DFT results

When VCr₂ (I4/mmm) is calculated with r²SCAN, the volume per atom is 11.9 Å^3/atom.
We ran optB86b-vdW on B5P2AsSb2 (Imm2) and found that its reciprocal of the direction-averaged inverse hole effective mass is 0.244 m_e.
When a thin (101̄0)-oriented layer of MgLaCu₂ (with a thickness of about 8 Å) is calculated with HSE03, the computed VBM–CBM gap is 0.00 eV.
We ran HSE06 on Y₂VAsO₈ (I4̄) and found that its mixing energy relative to YVO₄ and YAsO₄ in the I41/a structure is -1.014 meV/atom.
We ran HSE06 on SrAs₂O₆ (P6₃/mcm) and found that its volume per atom is 12.4 Å^3/atom.
When neutral antisite Co on the Pd sublattice in antiperovskite Co₃PdN (periodic cell with 35 atoms) is calculated with HSE12s (remark: doubtful: the cells may be in different spin or electronic states, so their differences needn't come from the stated change), the total spin magnetic moment of the cell is 45.29 Bohr magnetons and the maximum atom-resolved spin moment is 2.202 Bohr magnetons.
When PtCoNi2Si2 (P4mm) is calculated with vdW-DF2, the near-Fermi-level density of states (DOS, window half-width ≈ 0.4 eV) is 0.811 states/eV per atom.
When the (110) facet of Mg₃Au₂In (Pmc2₁) (film 11.9 angstroms in thickness) is calculated with r²SCAN, the computed VBM–CBM gap is 0.00 eV.
When InSbS₄ (P2/m) is calculated with LDA (remark: doubtful: the gap is so narrow that the bands may be inverted), the m_e* is 0.47 m_e.
We ran LDA on ordered Ta₀.₅Nb₀.₅P (Pc) (remark: doubtful: it includes the strain energy of another functional's geometry) and found that its formation energy per atom is -1.07 eV/atom.
When V₂Mo (I4/mmm) is calculated with mBEEF, the near-Fermi-level density of states (DOS, window half-width ≈ 0.2 eV) is 1.198 states/eV per atom and the mean Fermi velocity ⟨v_F⟩ is 3.970 10⁵ m/s.
When Nb₃WMo₂ (Cm) is calculated with HSE06, the computed VBM–CBM gap is 0.00 eV.
When the (112̄0) facet of Ba₂Pd₆CuP (R3̄m) (film 10.2 angstroms in thickness) is calculated with HSEsol (remark: doubtful: it includes the strain energy of another functional's geometry), the E_surf is 0.94 J m⁻².
We ran DD-r²SCANH on the neutral Ba vacancy (site 2 of 3) in ordered Ba₀.₇₅Ca₀.₂₅Te (P2/c) (periodic cell with 32 atoms) (remark: doubtful) and found that its total spin magnetic moment of the cell is 0.500 Bohr magnetons and its maximum atom-resolved spin moment is 0.157 Bohr magnetons.
We ran optB88-vdW on S substituting for B in Zr₂B (R3̄m) (1 of 8 replaced) (remark: doubtful: it includes the strain energy of another functional's geometry) and found that its substitutional energy is 2.01 eV.
When the (0001) facet of Ni3Sn-type La₃Al (film 10.7 angstroms in thickness) is calculated with HSE06, the near-Fermi-level density of states (DOS, window half-width ≈ 0.2 eV) is 0.793 states/eV per atom.